wurtzite AlN (space group P6_3mc, No. 186), boron substitutional on aluminum complexed with a beryllium substitutional on aluminum, charge 0, spin 1/2, about C1 symmetry, nucleus: N with 1 B at 1.67 Å and 3 Al at 1.93 to 1.94 Å, 2.5 Å from the atom with the most spin / r2SCAN on HSE06 geometries / quadrupolar coupling constant C_Q for nitrogen-14: 1.62 MHz / spin density integrated over the atom's Voronoi cell: 0.094 electrons